Computed values

trigonal ordered Sn0.25Si0.75 in P3m1, trigonal, (11-20) surface, H-passivated thin film, t = 6.0 Å by LAK (remark: doubtful: it includes the strain energy of another functional's geometry) => surface energy relative to the bulk and H2 molecules -0.003 J/m²
Si in C2/m, (001) surface, 11.1 Å film, hydrogen-capped by DFT-r2SCAN (remark: doubtful: it includes the strain energy of another functional's geometry) => surface energy relative to the bulk and H2 molecules -0.037 J/m²
zinc-blende SiGe in F-43m, (110) surface, 9.9 Å film, hydrogen-capped by SevenNet-l3i5 (machine-learned potential) => surface energy relative to the bulk and H2 molecules 0.281 J/m²
Ge, (311) surface, H-passivated thin film, t = 8.7 Å by DFT-PBEsol => surface energy relative to the bulk and H2 molecules 0.515 J/m²
zinc-blende Sn0.5Ge0.5, (110) surface, H-passivated thin film, t = 10.8 Å by DFT-PBEsol => surface energy relative to the bulk and H2 molecules 0.438 J/m²
β-SiC, (110) surface, H-passivated thin film, t = 6.2 Å by WC (remark: doubtful: it includes the strain energy of another functional's geometry) => surface energy relative to the bulk and H2 molecules -0.036 J/m²
hexagonal diamond Sn, (0001) surface, H-passivated thin film, t = 15.1 Å by DFT-PBE (remark: doubtful: it includes the strain energy of another functional's geometry) => surface energy relative to the bulk and H2 molecules 0.383 J/m²
Ge2Si3 in C2/m, (100) surface, 5.7 Å film, hydrogen-capped by DFT-PBE => surface energy relative to the bulk and H2 molecules 0.291 J/m²